{"compound": "clean TiN(100) surface", "system": "Al atom (bonded to C and 2 Cl, and to N of the surface) of intact adsorbed AlMeCl2, coverage 0.86 × 10¹⁴ cm⁻²", "method": "r²SCAN+rVV10", "r(Al-C) [Å]": 1.95, "r(Al-Cl) [Å]": 2.20, "length of the Al-N bond to the substrate [Å]": 1.89, "z coordinate relative to the highest non-hydrogen atom of the slab without adsorbate [Å]": 2.1}
{"compound": "SiCl4* → SiCl3* + Cl* on tetragonal WSi2(112), Si-terminated, 4.8 CH3 nm⁻² precoverage", "system": "slab cell with a surface area of 1.24 nm²", "method": "harmonic transition-state theory on RPBE//rev-vdW-DF2", "remark": "only an estimate, as no saddle converged; may be too fast, as any rise to the separated fragments isn't counted", "common logarithm of the reaction probability per surface collision from the gas phase at 300 °C, layer blocking not included": -24.5}
{"compound": "polar Pca2₁ phase of Hf0.5Zr0.5O2 with 6.25 cat.% Sr and 12.5 cat.% Nb", "system": "zero external stress, one Hf13Zr13Nb4Sr2O64 SQS supercell, one domain, index 1 for the long axis and 3 for the polar axis, pointing along P relative to fluorite", "method": "r²SCAN+rVV10", "e33 (clamped-ion) [C m⁻²]": 0.61, "internal-strain term of e33 [C m⁻²]": -1.87, "C33 (clamped-ion) [GPa]": 434}
{"compound": "a-GaZnO (Ga:Zn = 5:1)", "system": "Ga atom (with a share of the trapped electrons; neighbours O at 1.83, 1.88 and 1.93 Å; nearest metal Ga at 2.45 Å; 1.48 Å from the defect) at an O vacancy with one H 2.1 Å away (charge -1; as H on metal; the missing O was bonded to 3 Ga; the metals nearest to the vacant site are Ga at 1.5 Å, Ga at 1.6 Å, Ga at 2.1 Å, Ga at 3.2 Å and Zn at 3.3 Å)", "method": "r²SCAN ΔSCF", "remark": "not checked against measurements; a learned potential made the glass; metals trap two of the electrons; without the cell's charged background, about 0.2 eV higher per unit of positive charge", "ΔBE(Ga 2p) relative to the Ga mean in the defect-free film [eV]": -0.50}
{"compound": "amorphous La2Si2O7", "system": "one Ne atom, at one cell's bottleneck, in a ring of 3 La, 1 Si and 4 O atoms, centred 1.3 Å from the nearest atom of the undisturbed glass, closest contact Ne to O 2.42 Å, at the transition state", "method": "r²SCAN+rVV10", "remark": "a learned potential made the glass; bonds of the glass change", "largest harmonic wavenumber of the guest species with the host immobilized [cm^-1]": 310, "2nd highest harmonic normal-mode frequency of the gas species with the glass network fixed [cm^-1]": 220}
{"compound": "antipolar orthorhombic (Pbca) HfO2 doped with 12.5 cat.% Y, charge-compensated by oxygen vacancies on 3.12% of the O sites", "system": "epitaxially strained to the (001) plane of the polar phase at +2% biaxial strain, in its own lowest-energy orientation, single Hf28Y4O62 SQS", "method": "r²SCAN+rVV10", "remark": "not checked against measurements", "pseudocubic short-axis length [Å]": 4.981, "pseudocubic lattice parameter bpc, with apc ≤ bpc ≤ cpc [Å]": 5.158, "largest of the three pseudocubic cell lengths [Å]": 5.349}
{"compound": "alpha-quartz SiO2", "space_group": "P3221", "system": "S on O's site next to a vacancy of Si, charge +1, spin 1/2, about C1 symmetry", "method": "r²SCAN on HSE06 geometries", "remark": "this charge is never the stable one", "spin population summed over all O atoms [electrons]": 0.45, "spin population summed over all S atoms [electrons]": 0.53, "spin population summed over all Si atoms [electrons]": 0.01}
{"compound": "individual N atom on an uncovered RuAl(110) substrate", "method": "transition-state theory on r²SCAN+rVV10 with rev-vdW-DF2's prefactor", "remark": "this method missed its lab check on barriers; the program warned about an electronic state; the slab's magnetism may be an artefact", "adatom hop rate per path along the easy diffusion direction at 25 °C [s⁻¹]": 2e-09, "adatom hop rate per path along the easy diffusion direction at 100 °C [s⁻¹]": 4.5e-05, "adatom hop rate per path along the easy diffusion direction at 250 °C [s⁻¹]": 4.0, "adatom hop rate per path along the easy diffusion direction at 400 °C [s⁻¹]": 2300}
{"compound": "initially bare amorphous InGaZnO4, then with 6.0 HCl per nm² added", "system": "recoil ejection of H2O from the surface, H2O launched as a whole with 2.936 eV along the outward normal, its O having 1 bond to surface Ga and lying 1.87 Å below the outermost atom, 1.16 nm² surface cell, T = 0 K, single trajectory", "method": "r²SCAN molecular dynamics", "remark": "may be off, as the trajectory didn't conserve energy well; a learned potential made the glass", "maximum substrate atom displacement at the moment of H2O escape [Å]": 0.60}
{"compound": "polar orthorhombic (Pca21) Hf0.5Zr0.5O2 with Al on 12.5% of the cation sites and Mo on 6.25% of the cation sites", "system": "stress-free, one quasi-random Hf13Zr13Al4Mo2O64 cell", "method": "r²SCAN+rVV10", "effective coordination number (ECN) of Al": 5.0, "average bond length lav of Al [Å]": 1.921, "effective coordination number (ECN) of Hf": 6.3, "average bond length lav of Hf [Å]": 2.110, "effective coordination number (ECN) of Zr": 6.4, "average bond length lav of Zr [Å]": 2.130}
{"compound": "breaking of the Si-Ge bond in a cluster model of SiGe, Si(GeH3)(OH)2-GeH3, on reaction with OH⁻ in the aqueous phase", "system": "1 explicit waters beyond the reactants, c(etchant) = 1 mol/L, associative", "method": "PBE0-D3(BJ)/SMD//B3LYP-D4", "remark": "this method missed its lab check; with so few waters the separated reactants lie too high, so the etchant seems too reactive", "G(reactant complex) − G(separated reactants) at 25 °C [kJ/mol]": -32.5, "Gibbs free energy of the first transition state (Si-O bond formation and 2 H transfers) relative to the separated reactants at 25 °C [kJ/mol]": 24.9, "relative free energy ΔG of the adduct IM1 at 25 °C (separated reactants taken as zero) [kJ/mol]": -25.8, "Gibbs free energy of TS2 (Si–Ge bond cleavage) relative to the separated reactants at 25 °C [kJ/mol]": -23.6, "ΔG(IM2) relative to isolated reactants (bond cleaved, new group on central atom, T = 25 °C) [kJ/mol]": -67.0, "free energy of the H-transfer transition state TS3 relative to the isolated reactants at 25 °C [kJ/mol]": -49.8}
{"compound": "clean GaAs(110) surface after uptake of 0.7 O atoms/nm²", "system": "removal of one surface atom as Ga(g), 1.35 nm² slab cell", "method": "r²SCAN+rVV10", "remark": "not checked against measurements; a rebuilt layer, which a real surface needn't reach; an upper bound", "removal energy at the easiest site found, with any ligands taken from the surface [eV]": 5.05}
{"compound": "a-GaZnO (Ga:Zn = 1:5)", "system": "Zn atom (bonded to 4 O; 3.49 Å from the defect) at an O vacancy holding two H (charge 0; as two H on metals; the missing O was bonded to 4 Zn; nearest metals Zn at 2.0 Å, Zn at 2.1 Å, Zn at 2.4 Å, Zn at 2.8 Å and Zn at 2.9 Å)", "method": "r²SCAN", "remark": "such values missed their lab check; a learned potential made the glass; includes a lasting rearrangement of the glass", "⁶⁷Zn quadrupolar coupling constant C_Q [MHz]": -36.5, "EFG tensor asymmetry": 0.17}
{"compound": "tantalum nitride", "space_group": "P-6m2", "system": "P_i diffusion, P on the N site with that atom kicked out in the ground state, at the highest saddle point for 3D diffusion, where P has 2 N and 3 Ta neighbors", "method": "r²SCAN", "P Bader charge [e]": 0.40, "V_Bader(P) [Å^3]": 10.3}
{"compound": "scission of SiH3CH3* into CH3* and SiH3* on Si-terminated MoSi2 (112) in its tetragonal form, precovered with 16.9 silicon atoms per nm²", "system": "slab cell with a surface area of 1.24 nm²", "method": "harmonic transition-state theory on optB88-vdW//rev-vdW-DF2", "remark": "the same calculation in rev-vdW-DF2 missed its lab check on clean surfaces' barriers; the surface itself rearranges; the layer rearranges into a lower form than its reference; the layer has a lower arrangement that the search missed; counts from the reactant's rearranged layer; the top may be too high, as its layer is in a higher form than the reactant's", "log10 of the forward rate constant in s⁻¹ at 200 °C": -5.0, "log10 of the forward rate constant in s⁻¹ at 300 °C": -2.1, "log10 of the forward rate constant in s⁻¹ at 400 °C": -0.1}
{"compound": "interstitial Ga near the a-HfO2/a-In3GaZn2O8 interface", "system": "0.6 Å into the amorphous In3GaZn2O8 from interface 2, bonded to 6 O at charge +3, Fermi level at the VBM of amorphous In3GaZn2O8, against α-Ga", "method": "HSE06", "remark": "one site in one model; includes a wider rearrangement of the stack; not converged with the cell's size; a hybrid's energy for a metal is a doubtful reference; not checked against measurements", "E_form(q = +3) [eV]": -8.03}